{"formula": "GaAl2P2N", "sg": "Imm2", "case": "(100) surface, 5.4 Å film", "xc": "GGA-PBEsol", "surface energy [J/m²]": 1.1}